DFT results

According to the study of adsorption in HSE06+D4 (starting from r²SCAN's structures), a (20-1)-oriented Ag9Cu11 surface [#8] (remark: on one of two sides that nearly tie) has an adsorption energy of S by HSE06+D4 of -1.53 eV.